First-principles data

Crystal & System & Functional & Remark & Result \\
\hline
clean Si(001)-2x1, As top layer & neutral As atom on Si's site, in-plane supercell area 2.36 nm² & rev-vdW-DF2//r²SCAN+rVV10 & r2SCAN+rVV10 missed its lab check & E_seg(9→2), negative = favourable 0.05 eV; segregation energy from layer 9 to layer 3 (between dimer rows), negative if favorable 0.10 eV; layer-9-to-layer-3 segregation energy, beneath-dimer-row position, negative values favour segregation 0.00 eV; segregation energy from the ninth to the fourth atomic layer (between the dimer rows), negative if favourable 0.06 eV; segregation energy from layer 9 to layer 4 (beneath a dimer row), negative if favorable 0.03 eV; energy change on moving the atom from the ninth to the sixth layer 0.01 eV \\
clean Si(001)-2x1, P top layer & neutral P atom on Si's site, in-plane supercell area 2.36 nm² & HSE06-D3(BJ)//r²SCAN+rVV10 & r2SCAN+rVV10 missed its lab check; its electronic state is in doubt & E_seg(9→2), negative = favourable 0.20 eV; segregation energy from layer 9 to layer 3 (between dimer rows), negative if favorable 0.21 eV; layer-9-to-layer-3 segregation energy, beneath-dimer-row position, negative values favour segregation -0.61 eV; segregation energy from the ninth to the fourth atomic layer (between the dimer rows), negative if favourable 0.08 eV; segregation energy from layer 9 to layer 4 (beneath a dimer row), negative if favorable -0.40 eV; energy change on moving the atom from the ninth to the sixth layer -0.11 eV \\
clean Si(001)-2x1, Sb top layer & neutral P atom on Si's site, in-plane supercell area 2.36 nm² & rev-vdW-DF2//r²SCAN+rVV10 & r2SCAN+rVV10 missed its lab check & E_seg(9→2), negative = favourable 0.04 eV; segregation energy from layer 9 to layer 3 (between dimer rows), negative if favorable 0.17 eV; segregation energy from the ninth to the fourth atomic layer (between the dimer rows), negative if favourable 0.12 eV; segregation energy from layer 9 to layer 4 (beneath a dimer row), negative if favorable -0.08 eV; energy change on moving the atom from the ninth to the sixth layer -0.01 eV \\
clean Si(001)-2x1, Ge top layer & neutral Sb atom on Si's site, in-plane supercell area 2.36 nm² & rev-vdW-DF2//r²SCAN+rVV10 & r2SCAN+rVV10 missed its lab check; may include the trapping of the dopant's carrier & E_seg(9→2), negative = favourable -0.61 eV; segregation energy from layer 9 to layer 3 (between dimer rows), negative if favorable -0.34 eV; layer-9-to-layer-3 segregation energy, beneath-dimer-row position, negative values favour segregation -0.18 eV; segregation energy from the ninth to the fourth atomic layer (between the dimer rows), negative if favourable -0.30 eV; segregation energy from layer 9 to layer 4 (beneath a dimer row), negative if favorable -0.19 eV; energy change on moving the atom from the ninth to the sixth layer -0.12 eV \\
clean Si(001)-2×1, with its top layer of Ge & neutral P atom on Si's site, 2.36 nm² cell & HSE06-D3(BJ)//r²SCAN+rVV10 & r2SCAN+rVV10 missed its lab check; its electronic state is in doubt; may include the trapping of the dopant's carrier & E_seg(9→2), negative = favourable -0.61 eV; segregation energy from layer 9 to layer 3 (between dimer rows), negative if favorable -0.10 eV; layer-9-to-layer-3 segregation energy, beneath-dimer-row position, negative values favour segregation -0.47 eV; segregation energy from the ninth to the fourth atomic layer (between the dimer rows), negative if favourable -0.12 eV; segregation energy from layer 9 to layer 4 (beneath a dimer row), negative if favorable -0.47 eV; energy change on moving the atom from the ninth to the sixth layer -0.14 eV \\
clean Si(001)-2×1, with its top layer of As & neutral Ge atom on Si's site, 2.36 nm² cell & RPBE//r²SCAN+rVV10 & r2SCAN+rVV10 missed its lab check & E_seg(9→2), negative = favourable -0.05 eV; segregation energy from layer 9 to layer 3 (between dimer rows), negative if favorable -0.07 eV; layer-9-to-layer-3 segregation energy, beneath-dimer-row position, negative values favour segregation 0.06 eV; segregation energy from the ninth to the fourth atomic layer (between the dimer rows), negative if favourable -0.06 eV; segregation energy from layer 9 to layer 4 (beneath a dimer row), negative if favorable 0.05 eV; energy change on moving the atom from the ninth to the sixth layer 0.00 eV \\
clean Si(001)-2×1 & neutral N atom on Si's site, 2.36 nm² cell & r²SCAN+rVV10 & this method missed its lab check; includes a rearrangement of the surface; the dopant has lost some of that site's bonds & E_seg(9→2), negative = favourable -0.99 eV \\
clean Si(001)-2x1, Sb top layer & neutral Al atom on Si's site, in-plane supercell area 2.36 nm² & HSE06-D3(BJ)//r²SCAN+rVV10 & r2SCAN+rVV10 missed its lab check; its electronic state is in doubt & E_seg(9→2), negative = favourable -0.55 eV; segregation energy from layer 9 to layer 3 (between dimer rows), negative if favorable -0.33 eV; segregation energy from the ninth to the fourth atomic layer (between the dimer rows), negative if favourable -0.18 eV; segregation energy from layer 9 to layer 4 (beneath a dimer row), negative if favorable 0.07 eV; energy change on moving the atom from the ninth to the sixth layer -0.03 eV \\